Simulation summary

amorphous Al2O3 surface at a coverage of 7.2 OH per nm², F atom (bonded to Al of the surface) of reacted SF4 (split into F2OS (with O from the slab, with no bond to the surface), HF (with H from the slab, with no bond to the surface) and F (on Al)), coverage 0.90 per nm² / r²SCAN ΔSCF on r²SCAN+rVV10 geometries (remark: not checked against measurements; one small patch, and a learned potential made the glass; the surface is metastable, as it has a lower form; other products may be lower) / F 1s core-level shift vs. the mean of the non-equivalent S-bonded F sites in gaseous SF4 -3.92 eV / initial-state part of the F 1s shift (relative to F bonded to S in gaseous SF4, the mean over its unlike such atoms) -3.25 eV / final-state (screening) part of the F 1s shift (relative to F bonded to S in gaseous SF4, the mean over its unlike such atoms) -0.67 eV
HfF4 (100) surface, ligand transfer F* + AlCl(CH3)2 → Cl* + AlF(CH3)2, which hands Cl to a top Hf atom (originally bonded to 6 F), 1.52 nm² cell / r²SCAN+rVV10 / ZPVE correction to the activation barrier from the adsorbed state -0.01 eV / zero-point vibrational energy correction to the TS energy, with separated reactants as the zero of energy 0.06 eV / zero-point vibrational energy correction to the adsorption energy before reaction 0.07 eV / ZPE(separated products) − ZPE(separated reactants) 0.00 eV
gas-phase reaction Ru(C2Me2)(CO)4 → Ru(C2Me2)(CO)3 + CO, C2Me2: 2-butyne / a collision-limit estimate on r²SCAN-D4//PBE0-D3(BJ) (remark: not checked against measurements) / log10 of the upper limit to the high-pressure-limit rate constant (s⁻¹) at 200 °C 7.8 / log10 of the upper limit to the high-pressure-limit rate constant (s⁻¹) at 300 °C 9.6 / log10 of the upper limit to the high-pressure-limit rate constant (s⁻¹) at 400 °C 10.8
amorphous 3:1:1 indium-gallium-zinc oxide, O atom (bonded to 3 In; 3.35 Å from the defect) at interstitial H (charge -1; as H on metal; nearest metals In at 2.0 Å, In at 2.0 Å, In at 2.8 Å, In at 2.9 Å and In at 3.0 Å) / r2SCAN (remark: not checked against measurements; a learned potential made the glass; usually not the lowest form at this charge; includes a lasting rearrangement of the glass; without the cell's charged background, about 0.2 eV higher per unit of positive charge; with the core hole its sign may differ) / initial-state O 1s core-level binding energy shift relative to the O average in the defect-free film -0.84 eV / initial-state O 1s core-level binding energy shift relative to the same atom in the defect-free structure -0.02 eV
a-SiO2 with a surface OH coverage of 4.1 per nm², reaction O-H* + InMe3 → O-InMe2* + CH4 (InMe3 = trimethylindium) at a full inhibitor layer of (dimethylamino)trimethylsilane (bound by SiMe3(NMe2) + H* → SiC3H9* + C2H7N; 2.8 per nm²), 1.45 nm² cell / r²SCAN+rVV10 (remark: one patch of a glass that a learned potential made; the slab has a lower form) / Bader partial charge on the reacting O atom in the transition-state structure -1.52 e / Bader partial charge on the reacting H atom in the transition-state structure 0.45 e / Bader partial charge on the reacting In atom in the transition-state structure 1.39 e / Bader partial charge on the reacting C atom in the transition-state structure -0.45 e
HfO2:Sn (Pca2₁, Sn on 12.5% of cation sites), stress-free, one quasi-random Hf28Sn4O64 cell, uniform polarization reversal with the polar and spacer layers swapping roles / r2SCAN (remark: the same calculation in r2SCAN+rVV10 missed its lab check; real films switch at far lower fields) / theoretical intrinsic coercivity from the steepest slope of the polarization-reversal path, forward 17.3 MV/cm / backward intrinsic coercive field (maximum-slope estimate from the switching path) 18.8 MV/cm
ligand-exchange equilibrium [Fe(H2O)6]²⁺ + C2H7NO ⇌ [Fe(C2H7NO)(H2O)4]²⁺ + 2 H2O in water, ligand, in any protonation state: ethanolamine / r²SCAN-D4/SMD//B3LYP-D4 with 12 explicit outer waters (remark: the same calculation in ωB97M-V/SMD missed its lab check; the method's mean absolute error on like measurements is 1.9 log units) / lg K for complex formation at 25 °C 5.4
non-crystalline InGaZnO4, O atom (bonded to 1 In and 2 Ga; 2.02 Å from the defect) at an O vacancy (charge +2; the missing O was bonded to 1 In, 2 Ga and 1 Zn; nearest metals Ga at 2.2 Å, Ga at 2.2 Å, In at 2.3 Å, Zn at 2.7 Å and In at 3.3 Å) / r2SCAN (remark: such values missed their lab check; a learned potential made the glass) / C_Q (e²qQ/h) of ¹⁷O 4.61 MHz / quadrupolar asymmetry parameter ηQ 0.50
gas-phase reaction Ti(OtBu)4 → Ti(OH)(OtBu)3 + Me2C=CH2 / transition-state theory on r²SCAN-D4//PBE0-D3(BJ) (remark: not checked against measurements) / log10 of the high-pressure-limit rate constant in s⁻¹ at 200 °C -9.1 / log10 of the high-pressure-limit rate constant in s⁻¹ at 300 °C -5.1 / log10 of the high-pressure-limit rate constant in s⁻¹ at 400 °C -2.2
silicon substituted for nickel at the (101) twin boundary in MnP-structured NiSi, one antisite atom per 1.01 nm² / r2SCAN (remark: not checked against measurements; the fracture surfaces are metastable) / change in interfacial cohesion per antisite atom from the Rice-Wang thermodynamic model (negative = embrittling), antisite atom relaxed to its most stable site on either fracture surface -0.94 eV / change in the work of separation per unit area, antisite atom at its most stable site on either fracture surface -0.15 J/m^2 / ΔE_seg (free surface) for an antisite atom moving from a bulk NiSi substitutional site to its lowest-energy site on either fracture surface, negative if bound -2.80 eV
an isolated pair of neutral N and Br atoms, lowest electronic state found / scalar-relativistic r²SCAN / HOMO level at 1.5 Å separation -5.96 eV / HOMO level at 1.6 Å separation -6.34 eV
the aqueous cleavage of the Si-N bond of Si(OH)3-NHCH3 (a cluster model of SiCN) by OH⁻, 3 further explicit waters, etchant at 1 mol/L, associative path / r²SCAN-D4/SMD//B3LYP-D4 (remark: this method missed its lab check; the change with temperature is unreliable; ωB97M-V's Si-N barriers are far below those from measured etch rates) / log10 of the Eyring rate constant per bond (s⁻¹) at 80 °C and 1 M etchant 5.2
two-atom system of uncharged B and Hf in free space, lowest electronic state found, head-on collision, by centre-of-mass energy / scalar-relativistic LDA (remark: not checked against measurements) / distance of closest approach at 1000 eV 0.4112 Å / distance of closest approach at 3000 eV 0.2684 Å
TiO2 in the rutile structure with Al on 2 of the Ti sites and 1 O site left vacant in 16 formula units, lowest arrangement found, (100) film at +2% biaxial strain, space group P1, the ideal rutile cell's axes / PBEsol on r²SCAN+rVV10 geometries (remark: not checked against measurements; the rutile cell can't hold a distortion that may lower it) / site-averaged aa component of the Al Born effective charge tensor 3.88 e / ⟨Z*bb⟩ of Al 4.01 e / average Born effective charge of Al along the c axis 3.50 e / site-averaged aa component of the Ti Born effective charge tensor 5.32 e / ⟨Z*bb⟩ of Ti 5.62 e / average Born effective charge of Ti along the c axis 6.84 e
V_O–F complex near the a-SiO2/a-InGaZnO4 interface, model 2, 0.4 Å into the amorphous SiO2 from interface 1 / TASK (remark: one site in one model; shallow levels aren't counted; includes a wider rearrangement of the stack) / q for E_VBM ≤ EF ≤ E_CBM in a-InGaZnO4 1 e
PdAl(201) slab in P213, outer planes as cut: Al/Al/Al/Al at depths of 0.0/0.3/0.7/1.0 Å / RPBE//rev-vdW-DF2 (remark: not checked against measurements) / surface formation energy (at mid-range chemical potentials) 1.6 J/m^2
zircon-type HfSiO4, N_{O}–V_{O} pair, charge -1, atom: N with 1 Si at 1.67 Å and 2 Hf at 2.03 to 2.11 Å, part of the defect / HSE06 ΔSCF on r²SCAN geometries (remark: such values missed their lab check) / N 1s binding energy minus that of nitrogen substituting for oxygen in charge state -1 0.24 eV
clean Si(001)-2×1, with one Sn atom in the nearest like top site that isn't bonded to the site, reaction BH3(g) → BH2* + H* (dissociative adsorption) at the two atoms of one dimer (bare Si and bare Si), 2.36 nm² cell / r²SCAN+rVV10 / d(B–Si) at the TS (bond formed) 1.96 Å / d(H–Si) at the TS (bond formed) 1.52 Å / transition-state interatomic distance of the B–H bond broken in the reaction 1.96 Å / lower bound on the size of the imaginary frequency along the reaction coordinate at the TS 268 cm-1
splitting of cyclo[CH2CH2CH2CHCH] into cyclo[CH2CH2CHCHCH] and atomic hydrogen on silicon-terminated tetragonal MoSi2(112) (all species adsorbed) / harmonic transition-state theory on r²SCAN+rVV10//rev-vdW-DF2 (remark: the same calculation in rev-vdW-DF2 missed its lab check on barriers; the surface itself rearranges) / log10(k_rev/s⁻¹) at 300 °C, per site at unit coverages 5.4
gas-phase reaction Al(C2H5)Br2 → AlHBr2 + C2H4 / rev-vdW-DF2//PBE0-D3(BJ) (remark: the same calculation in ωB97M-V missed its lab check on main-group barriers) / one-step enthalpy of activation, 298 K 133.9 kJ mol⁻¹
(0001) surface of ruthenium, initially bare, with 5.3 hydrogen atoms added per square nanometer, recoil ejection of H from the surface, kick along the outward normal to the H atom, which has 3 H-Ru bonds to the surface and is outermost, 0.76 nm² cell at 0 K, one trajectory after a recoil of 3.034 eV / r²SCAN molecular dynamics / vertical rise Δz of H at 2.3 fs 0.54 Å / vertical rise Δz of H at 5.06 fs 1.06 Å / vertical rise Δz of H at 9.04 fs 1.58 Å / vertical rise Δz of H at 14.02 fs 2.01 Å
HF2⁻ attack on a Si(OH)F2-OSiH3 cluster representing SiO2 with Si–O bond rupture in aqueous medium, no further explicit waters, etchant at 1 mol/L, associative path / ωB97M-V/C-PCM//B3LYP-D4 (remark: this method missed its lab check; the change with temperature is unreliable; with so few waters the separated reactants lie too high, so the etchant seems too reactive) / log10 of the Eyring rate constant per bond (s⁻¹) at 80 °C and 1 M etchant 5.8
gas-phase insertion reaction of SiCl2 with WOF4 giving WO(SiCl2F)F3 / PBE0-D3(BJ)//ωB97X-D3(BJ) (remark: the same calculation in ωB97M-V missed its lab check on activation energies) / Δ‡H at 298 K (singlet PES, referenced to separated reactants) -20.7 kJ mol⁻¹
boron-containing Σ = 3 (111)[1-10] symmetrical tilt (coherent twin) boundary in face-centred cubic Cu, interstitial, 1.51 solute atoms per nm² / r²SCAN + Landauer transport (remark: this method missed its lab check on pure metals' clean boundaries; the solute hardly binds there; the solute's site lies off the boundary plane; may not be converged) / segregation-induced change in GB specific resistance 0.098 fΩ m² / AR 0.123 fΩ m² / 1 − T̄ (T̄ = mean electron transmission probability) 12.1 % / Landauer–Büttiker conductance per unit area 0.9816 ×10¹⁵ S/m²
InP in F-43m, in shear on (110) along [1-10], other stresses relaxed / r2SCAN (remark: this method missed its lab check; another distortion may set in much earlier) / theoretical shear strength at the first true-stress peak 6.03 GPa / ratio of ideal shear strength to shear modulus 0.271
L12 Al3Li(111) with 16.2 O atoms per nm², deposited at random and annealed, mean of 2 samples, 111 Å² surface cell / PBEsol + Boltzmann transport (remark: the same calculation in r2SCAN missed its lab check on pure metals) / 1 - p (0 for a specular surface) 0.911 / thickness-normalized surface resistivity contribution, Δρ·t per surface, thick film 12.89 μΩ cm nm
the first transition state in the aqueous cleavage of the Si-N bond of SiCl(OH)2-NHSiH3 (a cluster model of nitride with leftover Cl) by H3PO4, 3 further explicit waters, etchant at 1 mol/L, associative path; at this point: Si-O forms / B3LYP-D4/C-PCM / r(Si–N_leaving) 1.701 Å / unsigned wavenumber of the imaginary mode 128 cm-1 / forming Si–O bond distance 2.347 Å / attack angle relative to the bond to the leaving group 79 degrees
Al(iPr-amd)I2 adsorbed on Al-terminated θ-CuAl2(001), iPr-amd: N,N'-diisopropylacetamidinate / optB88-vdW//rev-vdW-DF2 (remark: the same calculation in rev-vdW-DF2 missed its lab check; some starts fell apart, so it may be short-lived) / E_ads (negative if bound) -1.47 eV / formation energy (reference states: Al(s), CH4(g), NH3(g), HI(g), H2(g)) 1.43 eV
gas-phase ion-pair formation e⁻ + MeCp → C5H4⁻ (SMILES [C]1C=CC=C1) + CH3⁺ + e⁻, parent molecule: methylcyclopentadienyl radical / r²SCAN-D4//ωB97X-D3(BJ) (remark: not checked against measurements) / Eth (thermochemical, 0 K) 12.70 eV
bare Cu2O(111), ordered monolayer of the carboxylic acid C12H22O2 (R-COOH → RCOO* + H*, R = undec-10-enyl, H* on a surface anion) / rev-vdW-DF2 (remark: not checked against measurements; a non-stoichiometric surface may be more stable; a small difference, which magnifies errors; at one density or more, not every molecule is bonded to the surface; at one density or more, protons moved, so the layer isn't quite the equation's product; at one density or more, includes a rearrangement of the surface) / ΔE per added molecule (3.23 → 4.84 molecules/nm², ΔE < 0 favorable) -1.6 eV
short-circuited Ru(0001)/Hf0.5Zr0.5O2(111)/Ru(0001) capacitor with a polar Pca2_1 film, 6 cation planes thick, ordered alloy, hcp Ru strained to fit the film, abrupt single-domain model, polarization counted from cubic fluorite, with 1 O removed for each outermost cation at its top interface, polarized away from the top interface / r²SCAN+rVV10 (remark: not checked against measurements) / normalized out-of-plane polarization P/P_bulk in the middle of the film 118 %
Cl_O in amorphous In-Ga-Zn-O (In:Ga:Zn = 1:1:2), mean over sites, Fermi level at the conduction band minimum, against ½Cl2 and ½O2 / DD-PBE0 (remark: a learned potential made the glass; not checked against measurements; some of its traps are shallow in r2SCAN, and may ionise in a larger cell) / defect formation energy, q = -1 2.84 eV